First-principles data

Compound, Symmetry, System, Method, Remark, Result
Ge₇SSe₂Te₄, "Cm, #8", "neutral Ge_{Te} (site 4 of 4), 42 atoms per supercell, pure elements as reference", GGA-PBEsol, -, E_form 1.44 eV
P₂S₆Th (101), "P4₂/m, #84", d_slab = 11.3 Å, HISS, doubtful: it includes the strain energy of another functional's geometry, specific surface energy 0.32 J/m^2
intermetallic CaPdBi (110), "F4̄3m, #216", d_slab = 7.1 Å, GGA-PBEsol, -, electronic DOS in a window of about ±0.2 eV centered on the Fermi energy 0.737 states/eV per atom
molybdenum nitride Mo₃N₂, "R3̄m, #166", "(101̄1) surface, d_slab = 9.8 Å", SevenNet-0 (machine-learned potential), -, specific surface energy 1.46 J/m^2
strontium tantalum nitride Sr₂TaN₃, "C2/c, #15", "As_{N} (site 1 of 4), 1 in every 12 substituted", GGA-PBEsol, -, calculated max. energy gap near EF 2.014 eV; calculated gap between the highest occupied and lowest unoccupied levels 2.014 eV
ordered Sc₃.₅Ga₁.₅N, "Cmmm, #65", "neutral V_{N}, 24-atom supercell", r2SCAN+SOC, -, electronic DOS in a window of about ±0.4 eV centered on the Fermi energy 0.605 states/eV per atom
intermetallic FeGaAl, "I4mm, #107", -, GGA-PBEsol, -, Voigt–Reuss–Hill shear modulus 101.2 GPa; Young's modulus (Voigt–Reuss–Hill average) 250.4 GPa; elastic tensor component C11 252.5 GPa; elastic tensor component C12 116.8 GPa; elastic tensor component C13 117.5 GPa; elastic tensor component C33 225.4 GPa
intermetallic Au₈Ag, "I4/mmm, #139", -, GGA-PBEsol, -, atomic volume 17.0 Å3/atom
intermetallic Ba₂MgAl₇, "P4̄m2, #115", "neutral V_{Ba}, 30 atoms per supercell, pure elements as reference", r2SCAN+SOC, doubtful: it includes the strain energy of another functional's geometry, E_form 3.44 eV
AuHS, Aem2, "sheet, 2 layers", optB88-vdW, -, E_vac − E_VBM 4.94 eV
Fe5Co3, I4/mmm, "(100) surface, 4.0 Å film", GGA-PBEsol, -, electronic DOS in a window of about ±0.2 eV centered on the Fermi energy 0.886 states/eV per atom; largest atomic spin magnetic moment 2.770 Bohr magnetons
Hf2MoZn2, Cmmm, "Ti substituting for Mo, 1 in 7", r²SCAN, -, substitutional energy -0.04 eV
intermetallic Nb₁₀LiGa₇, "Cm, #8", pair in the close arrangement, GGA-PBEsol, -, electronic DOS in a window of about ±0.4 eV centered on the Fermi energy 0.542 states/eV per atom
praseodymium cobalt germanide PrCoGe, "P4/nmm, #129", "neutral V_{Pr}, 24 atoms per supercell, pure elements as reference", PET-OMat-S (machine-learned potential), -, E_form 2.79 eV
MgCu2O4, Imma, "N substituting for O (next to 2 Cu and 2 Mg), 6.25% N", HISS, doubtful, total magnetic moment per cell 9.003 Bohr magnetons
Y2Ni4CuAs3, P-4m2, "neutral As vacancy (4-fold site), 30-atom cell", HSE, "doubtful: the average over energy may be far from the value at the Fermi level itself, and can even change the other way", electronic DOS in a window of about ±0.4 eV centered on the Fermi energy 0.392 states/eV per atom
intermetallic Ca₂Cu₂Ga, -, "slab cut parallel to the (100) plane, t ≈ 8 Å, outermost Ca atoms replaced with Mg", GAM, -, electronic DOS in a window of about ±0.2 eV centered on the Fermi energy 0.540 states/eV per atom
L12-ordered Au₃Cu, -, "Lu_{Au}, 1 in every 24 substituted", r²SCAN, -, electronic DOS in a window of about ±0.4 eV centered on the Fermi energy 0.304 states/eV per atom
intermetallic TiTa₂Ru₅Al₂, "P4/mmm, #123", "Fe_{Ru} (next to 8 Al), 4% Fe-doped", r²SCAN, -, electronic DOS in a window of about ±0.4 eV centered on the Fermi energy 0.358 states/eV per atom
intermetallic Pd₆Al₅, "C2/m, #12", "Cd_{Pd} (13-fold site), 1 in every 18 substituted", DFT-LDA, doubtful: a label or description may not fit the structure that was computed, electronic DOS in a window of about ±0.4 eV centered on the Fermi energy 0.391 states/eV per atom
xenotime HoO₄P, -, -, HSE, -, largest atomic spin magnetic moment 3.965 Bohr magnetons
intermetallic Au₆Cu₂Ga, "C2/m, #12", "neutral Au_{Ga}, 36-atom supercell", HSE, -, electronic DOS in a window of about ±0.4 eV centered on the Fermi energy 0.232 states/eV per atom
MoRu7Co2, Cm, "neutral Ru vacancy (site 7 of 7), 30-atom cell", optPBE-vdW, -, electronic DOS in a window of about ±0.4 eV centered on the Fermi energy 1.109 states/eV per atom
Hf2CuSi4, Cmcm, "(001) surface, 5.5 Å film", DFT-LDA, -, work function φ 4.37 eV